Q: What does optB88-vdW//rev-vdW-DF2 give for Ru(acac)2 → Ru(CH3C(O)CHC(CH2)O)(acac) + H (all species adsorbed on Ru(10-11)) (acac: acetylacetonate) (remark: the same calculation in rev-vdW-DF2 missed its lab check)?
A: The transition-state energy relative to the adsorbed reactant is 0.16 eV.

Q: What does RPBE//rev-vdW-DF2 give for the surface reaction HCl_ad → Cl_ad + H_ad on Mo(110) in the presence of 10.7 preadsorbed O per nm² (surface cell area 1.12 nm²) (remark: an adsorbed state may be short-lived; the layer has a lower arrangement that the search missed; the saddle is mainly another motion than the bond's breaking)?
A: The transition-state energy relative to the adsorbed reactant is 0.44 eV.